First-principles data

(11-20)-oriented SrLa surface (space group P-6m2), 5.8 Å film
functional: PBEsol
density of electronic states g(E) within roughly 0.2 eV on either side of the Fermi level: 1.675 states/eV per atom

NbWMo (space group Fmm2), (100) surface, 7.9 Å film
functional: PBE
density of electronic states g(E) within roughly 0.2 eV on either side of the Fermi level: 0.998 states/eV per atom

MnCo2 (space group P-3m1), (0001) surface, 17.8 Å film
functional: r2SCAN
remark: doubtful
density of electronic states g(E) within roughly 0.2 eV on either side of the Fermi level: 1.509 states/eV per atom

Co (space group Fm-3m), (111) surface, 12.0 Å film
functional: PBEsol
density of electronic states g(E) within roughly 0.2 eV on either side of the Fermi level: 0.946 states/eV per atom
DOS spin polarization near EF: -67.76 %
max. atomic spin moment ms: 1.699 Bohr magnetons